Simulation summary

- rhombohedral YInO3 [R3c, no. 161]: PBEsol effective mass of electrons 0.38 mₑ